First-principles data

- wurtzite AlN (P63mc), Li on Al's site next to O on N's site, charge +1, spin 1, about Cs symmetry: DD-PBE0 on HSE06 geometries integrated spin density summed over all Al sites 0.01 electrons, integrated spin density summed over all Li sites 0.08 electrons, integrated spin density summed over all N sites 1.91 electrons, integrated spin density summed over all O sites 0.00 electrons